Calculated properties

gaseous [MoF4]2 was studied in PBE0-D3(BJ) (remark: a ground state's spin is unsure), where its magnitude of the dipole moment equals 0.01 D, its highest occupied molecular orbital eigenvalue, ε_HOMO equals -7.79 eV, its calculated ΔE_HOMO-LUMO equals 4.39 eV, its zero-point vibrational correction equals 47.1 kJ mol⁻¹, its S⦵(298 K) equals 510 J/(mol K) and its strongest infrared absorption peak, harmonic wavenumber equals 720 cm⁻¹.

Within ωB97M-V without VV10//ωB97X-D3(BJ), gaseous SnCl(NH2)3 (name: triamidochlorotin) is found to have a magnitude of the dipole moment of 0.48 D.